yttrium carbide Y4C5 (Pbam, no. 55), substitutional B impurity at the C site (site 1 of 3), 1 in every 20 substituted by r2SCAN → substitution energy 1.16 eV
lanthanum copper oxide La2Cu2O5 (Pbam, no. 55), substitutional Zr impurity at the Cu site, 1 in every 8 substituted by HSE06 → substitution energy -7.36 eV
lithium zinc gallium sulfide LiZn2GaS4 (I-42m, no. 121), substitutional Cd impurity at the Zn site, 1 in every 8 substituted by PBEsol → substitution energy 0.44 eV
lead tin mercury telluride Pb3Sn2HgTe6 (Pm, no. 6), substitutional Ga impurity at the Pb site (site 2 of 3), 1 in every 6 substituted by r2SCAN → substitution energy 0.89 eV